First-principles data

rutile TiO2 with 1 Mg for Ti and 1 W for Ti in 8 formula units, lowest arrangement found, stress-free, space group P1, the ideal rutile cell's axes a ≤ b by PBEsol on r²SCAN+rVV10 geometries (remark: not checked against measurements) → mean Born effective charge of Mg along a 2.21 e, mean Born effective charge of Mg along b 2.17 e, mean Born effective charge of Mg along c 2.74 e, mean Born effective charge of O along a -2.88 e, mean Born effective charge of O along b -2.88 e, mean Born effective charge of O along c -3.18 e